First-principles data

dissociation step *CH<sub>3</sub>C(CH<sub>2</sub>)(CH<sub>3</sub>)N → *CH<sub>3</sub>C(CH<sub>3</sub>)N + *CH<sub>2</sub> on the (321) facet of Mo by harmonic transition-state theory on RPBE//rev-vdW-DF2 -> log10(k<sub>1</sub>/s⁻¹), forward step, T = 200 °C 7.1, log10(k<sub>1</sub>/s⁻¹), forward step, T = 300 °C 8.2, log10(k<sub>1</sub>/s⁻¹), forward step, T = 400 °C 9.1, log₁₀(k_−1/s⁻¹), reverse step, per site with θ = 1 for each reacting adsorbate, T = 300 °C 6.4
dissociation step *Ru(PF<sub>2</sub>)<sub>2</sub>(PF<sub>3</sub>)<sub>2</sub> → *Ru(PF<sub>2</sub>)<sub>2</sub>(PF<sub>3</sub>) + *PF<sub>3</sub> on the (0001) facet of Ru by harmonic transition-state theory on r2SCAN+rVV10//rev-vdW-DF2 (remark: the same calculation in rev-vdW-DF2 missed its lab check on barriers) -> log10(k<sub>1</sub>/s⁻¹), forward step, T = 200 °C 6.6, log10(k<sub>1</sub>/s⁻¹), forward step, T = 300 °C 7.6, log10(k<sub>1</sub>/s⁻¹), forward step, T = 400 °C 8.3